1. an O vacancy near the interface of amorphous SiO2 on monolayer MoS2, 3.5 Å into the amorphous SiO2 from interface 2, at a site bonded to 2 Si: TASK (remark: one site in one model; one charge is only metastable; includes a wider rearrangement of the stack; not converged with the cell's size; the same calculation in HSE06 missed its lab check) CTL (+1/0) referenced to the VBM of single-layer MoS2 -0.20 eV
2. interstitially incorporated O close to where an amorphous HfO2 film meets a single layer of MoS2, in amorphous HfO2, 3.7 Å away from interface 2, relaxed coordination 1 × Hf + 1 × O in charge state +1 and 3 × Hf in charge state -2: TASK (remark: one site in one model; the defect moves or rebonds away from this site; its depth differs with its charge; the same calculation in HSE06 missed its lab check) CTL (0/-2) referenced to the VBM of single-layer MoS2 1.03 eV
3. an O vacancy near the interface of amorphous Al2O3 on monolayer MoS2, 2.6 Å into the amorphous Al2O3 from interface 2, at a site bonded to 3 Al: r2SCAN+rVV10 (remark: one site in one model; a nearby site is lower; a lower state of another sort isn't counted; not converged with the cell's size; a lower structure may be missing; the same calculation in HSE06 missed its lab check) CTL (+2/+1) referenced to the VBM of single-layer MoS2 1.38 eV